DFT results

- 4H-SiC, complex of a substitutional Sc impurity at the Si site and a substitutional Ga impurity at the Si site (Sc_Si–Ga_Si), 4H polytype, charge -1, spin 1/2, on the hexagonal site of Si and the quasi-cubic site of Si, about Cs symmetry, nucleus: C with 3 Si at 1.84 to 1.85 Å and 1 Ga at 1.98 Å, 3.11 Å from the atom with the most spin, mean of 2 alike: PBEsol on HSE06 geometries carbon-13 contact hyperfine coupling 3.25 MHz, dipolar part of the ¹³C hyperfine interaction, (A∥ − A_iso)/2 3.81 MHz, net spin within the atom's Voronoi cell 0.036 electrons